InAuAg₃Y (R3m)
functional: PET-OMat-S (machine-learned potential)
bulk modulus: 86 GPa

NiFe₂Ru (P4/mmm)
functional: PET-OMat-S (machine-learned potential)
bulk modulus: 163 GPa

Nb₄C₄N (Cm)
functional: PET-OMAD-S (machine-learned potential)
bulk modulus: 239 GPa

ordered AlAs₀.₅Sb₀.₅ (P3m1)
functional: GGA-PBEsol
bulk modulus: 61 GPa

Sn₃Si₂Ge (I4̄m2)
functional: GFN1-xTB (tight binding)
bulk modulus: 66 GPa

Zn₃CdS₂Se₂ (P3m1)
functional: PET-OMat-S+D3(BJ) (machine-learned potential)
bulk modulus: 63 GPa

ordered Cd₀.₂₅Mg₀.₇₅O (Amm2)
functional: MACE-MPA-0+D3(BJ) (machine-learned potential)
bulk modulus: 99 GPa

ordered InAs₀.₅P₀.₅ (P3m1)
functional: GGA-PBE
bulk modulus: 53 GPa

GeSb₂Se₂Te₂ (R3m)
functional: rVV10
bulk modulus: 39 GPa

ordered Zr₀.₂Ti₀.₈N (I4/m)
functional: PET-OMAD-S (machine-learned potential)
bulk modulus: 250 GPa

Al₃YN₄ (Cmmm)
functional: MACE-MPA-0 (machine-learned potential)
bulk modulus: 219 GPa

ordered NiGe₀.₂₅Si₀.₇₅ (Amm2)
functional: PET-OMat-S (machine-learned potential)
bulk modulus: 161 GPa

Ti₂NCl (P3̄m1)
functional: MACE-MPA-0 (machine-learned potential)
remark: doubtful: it relaxed to a cell whose proportions differ from the given one's by over 8%
bulk modulus: 108 GPa

rocksalt SnAs (Fm3̄m)
functional: GGA-PBE
bulk modulus: 64 GPa

ordered Sn₀.₂₅Si₀.₅Ge₀.₂₅ (Fmm2)
functional: r2SCAN meta-GGA
bulk modulus: 68 GPa

Mg₂GeZnO₄ (P2/m)
functional: MACE-MPA-0 (machine-learned potential)
bulk modulus: 131 GPa

TeSe₃ (Im3̄m)
functional: GGA-PBEsol
bulk modulus: 75 GPa

Ag₃LiCl₄ (C2/m)
functional: PET-OMat-S+D3(BJ) (machine-learned potential)
bulk modulus: 44 GPa

NbTaAsP (Cm)
functional: PET-OMAD-S (machine-learned potential)
bulk modulus: 177 GPa

Pt₃S₂Se₄ (C2/m)
functional: GGA-PBEsol
bulk modulus: 54 GPa

GeBiSbTe4 (R3m)
functional: optB88-vdW
bulk modulus: 31 GPa

Sn₂SiGeO₈ (Pmmm)
functional: SevenNet-0 (machine-learned potential)
bulk modulus: 205 GPa

ZrWC2 (P-6m2)
functional: MACE-MPA-0 (machine-learned potential)
bulk modulus: 301 GPa

SnZrBa₂O₆ (Fm3̄m)
functional: MACE-MPA-0 (machine-learned potential)
bulk modulus: 141 GPa